Calculations on the elementary step acacH* → acac* + H* on the (0001) surface of ruthenium (Hacac: acetylacetone (enol), acac: acetylacetonate) with harmonic transition-state theory on r2SCAN+rVV10//rev-vdW-DF2 (remark: the same calculation in rev-vdW-DF2 missed its lab check on barriers) yield a log10 of the forward rate constant in s⁻¹ at 200 °C of 7.5, a log10 of the forward rate constant in s⁻¹ at 300 °C of 8.6, a log10 of the forward rate constant in s⁻¹ at 400 °C of 9.3, a log10 of the reverse rate constant in s⁻¹ at 300 °C, per site at unit coverages of 1.9 and a log10 of the fraction of gas-phase collisions with the surface that lead to reaction at 300 °C of 0.0. Calculations on the dissociation of adsorbed MoO(OH) into adsorbed MoO₂ and H on Mo(111) with harmonic transition-state theory on rev-vdW-DF2 (remark: this method missed its lab check on barriers) yield a log10 of the forward rate constant in s⁻¹ at 200 °C of 6.8, a log10 of the forward rate constant in s⁻¹ at 300 °C of 7.9, a log10 of the forward rate constant in s⁻¹ at 400 °C of 8.7 and a log10 of the reverse rate constant in s⁻¹ at 300 °C, per site at unit coverages of 0.8.